First-principles data

DFT-r2SCAN gives an O atom (bonded to 1 In and 2 Ga; 3.04 Å from the defect) at interstitial H (charge -1; as H on metal; nearest metals In at 1.8 Å, In at 1.9 Å, Zn at 2.6 Å, Ga at 2.8 Å and In at 3.4 Å) in low-density a-InGaZnO4 (ρ = 5.24 g/cm³) (remark: not checked against measurements; a learned potential made the glass; usually not the lowest form at this charge; includes a lasting rearrangement of the glass; without the cell's charged background, about 0.2 eV higher per unit of positive charge; with the core hole its sign may differ) an initial-state O 1s core-level binding energy shift relative to the O average in the defect-free film of 0.08 eV and an O 1s binding energy shift in the initial-state approximation, relative to the same atom without the defect of -0.04 eV.